3C-SiC in F-43m, interstitial In, in the lowest form on its migration path
functional: HSE
remark: not checked against measurements
V_rel (q = +3, E_F = VBM): 18.1 Å3
charge-state +3 relaxation volume, Fermi level pinned to the conduction band edge: 16.9 Å3